We ran HSE06 on Al₂PdNiMg₄ (space group P-6m2) (1 + 1 superlattice) and found that its DOS within ~0.4 eV of EF is 0.279 states/eV per atom.
When La₂SrBaN₂O₂ (space group R3m) (2 + 2 superlattice) is calculated with PBEsol, the V/N is 18.5 Å^3/atom.
When Pd₂AlCd (space group Fm-3m) is calculated with HSE06, the DOS within ~0.4 eV of EF is 0.298 states/eV per atom.
When Zr₂TeSe (space group Pmc2₁) (1 + 1 superlattice) is calculated with LAK, the DOS within ~0.4 eV of EF is 0.375 states/eV per atom.
When VTiB₂ (space group P2₁/m) (4 + 4 superlattice) is calculated with r2SCAN, the mean nearest-neighbour (NN) distance of vanadium for a coordination number of 7 is 2.294 Å and the mean nearest-neighbour (NN) distance of titanium for a coordination number of 7 is 2.341 Å.
We ran r2SCAN on SnInNb₆ (space group P-4m2) (2 + 2 superlattice) and found that its calculated density is 8.803 g/cc, its average nearest-neighbour interatomic distance is 2.721 Å, its cell parameter a is 5.307 Å, its lattice constant c is 10.60 Å, its mean nearest-neighbour (NN) distance of tin for a coordination number of 12 is 2.965 Å and its mean nearest-neighbour (NN) distance of indium for a coordination number of 12 is 2.965 Å.
When Gd4BiSbO4 (space group P4/mmm) (1 + 1 superlattice) is calculated with MACE-MPA-0 (machine-learned potential), the E_form is -2.76 eV per atom.
When Ti6ZnSn (space group P4/mmm) (1 + 1 superlattice) is calculated with PBEsol, the computed energy gap is 0.00 eV.
We ran HSE06 on SnCu₄GeS₆ (space group P1) (1 + 1 superlattice) and found that its computed energy gap is 0.88 eV.
We ran PET-OMat-S (machine-learned potential) on HfZr3Ti3In (space group P3m1) (2 + 2 superlattice) and found that its incompressibility is 92 GPa.
We ran PBEsol on LaTeO (space group Cmce) and found that its E_form is -2.44 eV per atom.
When MnCo2 (space group Fmmm) is calculated with PBEsol, the calculated density is 8.939 g/cc, the average nearest-neighbour interatomic distance is 2.399 Å, the cell parameter a is 2.717 Å, the lattice parameter b is 3.975 Å, the lattice constant c is 11.89 Å and the mean nearest-neighbour (NN) distance of cobalt for a coordination number of 8 is 2.406 Å.